Computed values

1. amorphous In-Ga-Zn oxide (In:Ga:Zn = 3:2:1), In atom (bonded to 6 O; 3.90 Å from the defect) at an O vacancy (charge 0; the missing O was bonded to 1 In, 1 Ga and 2 Zn; nearest metals Ga at 1.7 Å, Zn at 2.0 Å, In at 2.4 Å, Zn at 2.5 Å and Ga at 3.2 Å): LAK on r²SCAN geometries (remark: such values missed their lab check, which had only other elements; a learned potential made the glass) quadrupole coupling C_Q of ¹¹⁵In 288 MHz
2. a-InZnO (In:Zn = 2:1), In atom (bonded to 6 O at 2.12 to 2.23 Å), defect-free, quenched sample 6: r²SCAN (remark: such values missed their lab check, which had only other elements; a learned potential made the glass) quadrupole coupling C_Q of ¹¹⁵In -111 MHz, field-gradient asymmetry η 0.50
3. amorphous In-Zn oxide (In:Zn = 5:1), In atom (bonded to 6 O at 2.09 to 2.38 Å), defect-free, quenched sample 6: HSE06 on r²SCAN geometries (remark: such values missed their lab check, which had only other elements; a learned potential made the glass) quadrupole coupling C_Q of ¹¹⁵In 305 MHz
4. a-InGaO (In:Ga = 2:1), In atom (bonded to 6 O; to 5 O without the defect; 3.71 Å from the defect) at an O vacancy holding two H (charge 0; as two H on metals; the missing O was bonded to 2 In and 1 Ga; nearest metals Ga at 1.9 Å, In at 2.0 Å, In at 2.1 Å, In at 3.4 Å and In at 3.8 Å): r²SCAN (remark: such values missed their lab check, which had only other elements; a learned potential made the glass; the structure isn't a minimum in HSE06; includes a lasting rearrangement of the glass) quadrupole coupling C_Q of ¹¹⁵In 373 MHz, field-gradient asymmetry η 0.21
5. a-InGaZnO (In:Ga:Zn = 3:1:1), In atom (bonded to 5 O; 3.23 Å from the defect) at an O vacancy (charge +2; the missing O was bonded to 2 In, 1 Ga and 1 Zn; nearest metals Zn at 2.3 Å, In at 2.5 Å, In at 2.7 Å, Ga at 2.9 Å and In at 3.1 Å): HSE06 on r²SCAN geometries (remark: such values missed their lab check, which had only other elements; a learned potential made the glass) quadrupole coupling C_Q of ¹¹⁵In 150 MHz
6. a-InGaZnO (In:Ga:Zn = 4:1:1), In atom (bonded to 5 O; 3.90 Å from the defect) at an O vacancy with one H 3.6 Å away (charge -1; as H on metal; the missing O was bonded to 2 In, 1 Ga and 1 Zn; the metals nearest to the vacant site are Zn at 1.8 Å, In at 1.8 Å, Zn at 2.5 Å, In at 2.7 Å and In at 3.5 Å): HSE06 on r²SCAN geometries (remark: such values missed their lab check, which had only other elements; a learned potential made the glass; it may ionize in a larger cell; metals trap two of the electrons, and in HSE06 such forms are almost never as stable as charge +1) quadrupole coupling C_Q of ¹¹⁵In -235 MHz
7. a-InGaZnO (In:Ga:Zn = 1:4:1), In atom (with a share of the trapped electrons; neighbours O at 2.11, 2.30, 2.44 and 2.55 Å; nearest metal Ga at 2.75 Å; 3.47 Å from the defect) at interstitial H (charge -1; as a hydroxyl; nearest metals Ga at 2.5 Å, Zn at 2.7 Å, In at 2.7 Å, Ga at 3.0 Å and In at 3.0 Å): r²SCAN (remark: such values missed their lab check, which had only other elements; a learned potential made the glass; it may ionize in a larger cell; metals trap two of the electrons, and in HSE06 such forms are almost never as stable as charge +1; includes a lasting rearrangement of the glass) quadrupole coupling C_Q of ¹¹⁵In -403 MHz, field-gradient asymmetry η 0.72
8. a-InGaZnO (In:Ga:Zn = 2:3:1), In atom (bonded to 5 O and 1 H; to 6 O without the defect; 2.27 Å from the defect) at an O vacancy holding one H (charge -1; as H on metal; the missing O was bonded to 2 In and 2 Ga; nearest metals Ga at 1.8 Å, In at 2.4 Å, Ga at 2.5 Å, In at 3.1 Å and In at 3.3 Å): r²SCAN (remark: such values missed their lab check, which had only other elements; a learned potential made the glass; it may ionize in a larger cell; metals trap two of the electrons, and in HSE06 such forms are almost never as stable as charge +1) quadrupole coupling C_Q of ¹¹⁵In 123 MHz, field-gradient asymmetry η 0.59
9. a-InGaZnO (In:Ga:Zn = 2:1:3), In atom (with a share of the trapped electrons; neighbours O at 2.06, 2.18 and 2.19 Å; nearest metal In at 2.74 Å; 4.54 Å from the defect) at interstitial H (charge -1; as a hydroxyl; nearest metals Zn at 2.4 Å, Zn at 2.5 Å, Ga at 2.5 Å, In at 2.8 Å and Ga at 3.0 Å): r²SCAN (remark: such values missed their lab check, which had only other elements; a learned potential made the glass; metals trap two of the electrons, and in HSE06 such forms are almost never as stable as charge +1; includes a lasting rearrangement of the glass) quadrupole coupling C_Q of ¹¹⁵In -333 MHz, field-gradient asymmetry η 0.88
10. a-InGaO (In:Ga = 1:2), In atom (bonded to 6 O at 2.10 to 2.25 Å), defect-free, quenched sample 8: HSE06 on r²SCAN geometries (remark: such values missed their lab check, which had only other elements; a learned potential made the glass) quadrupole coupling C_Q of ¹¹⁵In 174 MHz
11. a-InGaZnO (In:Ga:Zn = 10:1:1), In atom (bonded to 5 O; to 6 O without the defect; 2.53 Å from the defect) at an O vacancy (charge +2; the missing O was bonded to 4 In; nearest metals In at 2.3 Å, In at 2.5 Å, In at 2.5 Å, In at 3.1 Å and In at 3.6 Å): r²SCAN (remark: such values missed their lab check, which had only other elements; a learned potential made the glass; the sign means little, as η is near 1) quadrupole coupling C_Q of ¹¹⁵In 202 MHz, field-gradient asymmetry η 0.99
12. a-InZnO (In:Zn = 1:5), In atom (bonded to 5 O at 2.08 to 2.18 Å), defect-free, quenched sample 6: r²SCAN (remark: such values missed their lab check, which had only other elements; a learned potential made the glass) quadrupole coupling C_Q of ¹¹⁵In 129 MHz, field-gradient asymmetry η 0.77
13. amorphous In2O3, In atom (bonded to 6 O; 3.41 Å from the defect) at interstitial H (charge -1; as H on metal; nearest metals In at 1.9 Å, In at 2.1 Å, In at 2.9 Å, In at 3.3 Å and In at 3.4 Å): LAK on r²SCAN geometries (remark: such values missed their lab check, which had only other elements; a learned potential made the glass; usually not the lowest form at this charge; the sign means little, as η is near 1) quadrupole coupling C_Q of ¹¹⁵In -124 MHz
14. amorphous In-Ga oxide (In:Ga = 1:1), In atom (bonded to 6 O; to 5 O without the defect; 3.59 Å from the defect) at an O vacancy (charge +2; the missing O was bonded to 1 In and 2 Ga; nearest metals Ga at 1.9 Å, Ga at 2.1 Å, In at 2.4 Å, In at 3.4 Å and In at 3.6 Å): HSE06 on r²SCAN geometries (remark: such values missed their lab check, which had only other elements; a learned potential made the glass) quadrupole coupling C_Q of ¹¹⁵In -276 MHz
15. a-InGaZnO (In:Ga:Zn = 5:1:6), In atom (bonded to 6 O; 3.46 Å from the defect) at interstitial H (charge -1; as H on metal; nearest metals Zn at 1.6 Å, In at 2.6 Å, Zn at 2.7 Å, Ga at 3.1 Å and Zn at 3.1 Å): r²SCAN (remark: such values missed their lab check, which had only other elements; a learned potential made the glass; usually not the lowest form at this charge; includes a lasting rearrangement of the glass) quadrupole coupling C_Q of ¹¹⁵In -314 MHz, field-gradient asymmetry η 0.41
16. a-InGaO (In:Ga = 3:1), In atom (bonded to 4 O at 2.02 to 2.10 Å), defect-free, quenched sample 7: r²SCAN (remark: such values missed their lab check, which had only other elements; a learned potential made the glass) quadrupole coupling C_Q of ¹¹⁵In 164 MHz, field-gradient asymmetry η 0.47